formula	system	method	remark	common logarithm of that cell's permeation coefficient in mol/(m s Pa) for a dilute gas at 25 °C
densified non-crystalline SiO2	one NH3 molecule, one amorphous cell, at its Si11O11 ring bottleneck, nearest atom 2.13 Å from the center in the gas-free matrix, minimum penetrant–matrix distance H–O 1.93 Å	transition-state theory on r2SCAN+rVV10	not checked against measurements; the glass is a bond-switching model; may hold only below about 10^5 Pa; a lower path may be missing; uncertain by an order of magnitude or more; a real film may be far more permeable	-29.0